First-principles data

## N2S3O2 (C2/c)
PET-OMat-S+D3(BJ) (machine-learned potential) results
remark: doubtful: it relaxed to a cell whose proportions differ from the given one's by over 8%; without LO-TO splitting
highest-frequency Γ mode without LO–TO splitting: 1138 cm-1

## YCuIn3 (I4mm)
r2SCAN+SOC results
E_form: -0.36 eV/atom